DFT results

amorphous InGaZnO4 generated with a cooling rate of 270 K/ps, Ga atom (bonded to 4 O and 1 H; to 4 O without the defect; 1.79 Å from the defect) at an O vacancy holding two H (charge 0; as two H on metals; the missing O was bonded to 2 In and 2 Zn; nearest metals Zn at 1.8 Å, Zn at 2.0 Å, In at 2.2 Å, Ga at 3.4 Å and Ga at 3.5 Å); r2SCAN meta-GGA (remark: not checked against measurements; a learned potential made the glass; includes a lasting rearrangement of the glass; with the core hole its sign may differ); initial-state ΔBE(Ga 1s) vs. the Ga mean in the defect-free film: 0.01 eV; Ga 1s BE shift (initial state only, same atom, defective minus pristine): -0.26 eV